First-principles data

According to optB88-vdW//rev-vdW-DF2, the reaction Ru(C2H5)Cp(CO)2* → Ru(C2H4)Cp(CO)2* + H* on Ru(10-15) precovered with 8.9 NH per nm² (1.69 nm² cell) (remark: the same calculation in rev-vdW-DF2 missed its lab check on clean surfaces' barriers; it binds differently on the clean surface) has an energy of the transition state less that on the clean surface, both relative to the gas of 1.40 eV.
According to optB88-vdW//rev-vdW-DF2, the reaction Ir(MeCp)(cod)* → Ir(MeCp)* + cod* on Ir(211) precovered with 7.7 NH per nm² (1.82 nm² cell, cod: 1,5-cyclooctadiene) (remark: the same calculation in rev-vdW-DF2 missed its lab check on clean surfaces' barriers; DFT didn't follow the whole path; it binds differently on the clean surface; the clean surface's value is doubtful) has an energy of the transition state less that on the clean surface, both relative to the gas of 3.63 eV.
According to RPBE//rev-vdW-DF2, the formation of COOH* and H* from HCOOH* on the Rh(111) slab with Cp preadsorbed at a surface density of 1.9 nm⁻² (A = 1.57 nm²) (remark: the clean surface's cell may differ in width; the clean surface's value is doubtful) has an energy of the transition state less that on the clean surface, both relative to the gas of 0.11 eV.